First-principles data

r2SCAN predicts that CdP4O11 in P-1, no. 2 has a volume of 13.6 Å³/atom.

r2SCAN gives NiAs-type NbS in P6_3/mmc, no. 194 a resistivity times mean free path along worst axis of 8.52 ×10⁻¹⁶ Ω m².

r2SCAN gives La3Pd2B2N3 in I4/mmm, no. 139 a states at the Fermi level of 0.38 per eV per atom.

r2SCAN predicts that Y4GaAsS2 in P2/m, no. 10 has an absorption of a small sphere in water (400 to 700 nm) of 19 μm²/μm³ and an absorption of a small sphere in water (700 to 1350 nm) of 9.8 μm²/μm³.

r2SCAN gives Ca2Zn2Ga in Immm, no. 71 a colour CIELAB (L*) of 86, a colour CIELAB (a*) of -2, a colour CIELAB (b*) of 8 and a colour CIELAB (C*) of 8.

r2SCAN gives Ba6IrGa in Pm a volume of 49.4 Å³/atom.

r2SCAN+rVV10 shifted to the HSE06 gap gives Cs5TaS4Br2 in Amm2, no. 38 a refractive index at long wavelengths of 1.82, an electronic permittivity of 3.32, a refractive index at 589 nm of 1.88, a birefringence at long wavelengths of 0.019, a birefringence at 589 nm of 0.021 and a Abbe number of 18.

r2SCAN+rVV10 gives C13H19BO3 in P-1, no. 2 an electron density of states mass of 9.8 m_e, an effective density of conduction states at 300 K of 7.7e+20 per cm³, a distance to the next conduction band of 0.06 eV, a hole mass of 6.1 m_e, a hole density of states mass of 9.1 m_e and an effective density of valence states at 300 K of 6.9e+20 per cm³.

r2SCAN shifted to the HSE06 gap predicts that Li8ThO6 in R-3 has a refractive index at 589 nm (across c) of 1.75 and a refractive index at 589 nm (along c) of 1.79.

r2SCAN+rVV10 predicts that C5H10N2O8Zn in P-1, no. 2 has an energy above hull of 120 meV/atom, a cohesive energy of 4.53 eV/atom and a density of 2.02 g/cm³.

r2SCAN predicts that Sc2RuAl3 in R-3m, no. 166 has a mean Bader charge (Sc) of 1.48 e, a mean Bader charge (Ru) of -3.63 e and a mean Bader charge (Al) of 0.23 e.

r2SCAN predicts that Ca3Mn3N5 in P-1 has a gap slope with pressure of -19.3 meV/GPa, a calculated gap slope with log volume of 1.98 eV, a calculated least direct gap slope with log volume of 1.19 eV, a log moment slope with log volume of 0.81 and a hydrostatic bulk modulus of 102 GPa.

r2SCAN+rVV10 gives Ba3Te2Se in Immm, no. 71 a nearest neighbours (Ba–Se) of 3.34 Å and a nearest neighbours (Ba–Te) of 3.45 Å.

r2SCAN+U gives Li5Mn3Fe2O10 in P-1, no. 2 a distance to the next valence band of its spin of 0.01 eV.

r2SCAN predicts that beta-CoAl has an interband ε2 (3 eV) of 10 and an interband ε2 (5 eV) of 8.3.

r2SCAN gives Ca2RhIr3Si4 in P-4m2 a shear modulus of 50.8 GPa, a Young's modulus of 138 GPa, a Poisson ratio of 0.36, a density of 8.67 g/cm³, a hydrostatic bulk modulus of 160 GPa and a universal anisotropy index of 0.24.